{"compound": "InAl2GaAsPSb2", "space_group": "P1, No. 1", "system": "1 + 1 superlattice", "method": "PET-OMat-S (machine-learned potential)", "transverse speed of sound in a polycrystal [km/s]": 2.624, "elastic Debye temperature [K]": 288.8}
{"compound": "Ta5Ru", "space_group": "Cmmm, No. 65", "method": "PBEsol", "transverse speed of sound in a polycrystal [km/s]": 2.276, "elastic Debye temperature [K]": 297.0}
{"compound": "Eu2Li2Te2HF", "space_group": "P-4m2", "system": "1 + 1 superlattice", "method": "r2SCAN", "transverse speed of sound in a polycrystal [km/s]": 2.136, "elastic Debye temperature [K]": 254.2}
{"compound": "HfTiWAl2Ga", "space_group": "Cm, No. 8", "system": "1 + 1 superlattice", "method": "PBEsol", "transverse speed of sound in a polycrystal [km/s]": 3.224, "elastic Debye temperature [K]": 418.9}
{"compound": "Cu3Ag3Al2", "space_group": "Pmm2, No. 25", "system": "1 + 1 superlattice", "method": "PBEsol", "transverse speed of sound in a polycrystal [km/s]": 2.274, "elastic Debye temperature [K]": 314.4}
{"compound": "LiCoIrSi", "space_group": "F-43m, No. 216", "system": "1 + 1 superlattice", "method": "HSE12s", "transverse speed of sound in a polycrystal [km/s]": 3.589, "elastic Debye temperature [K]": 534.6}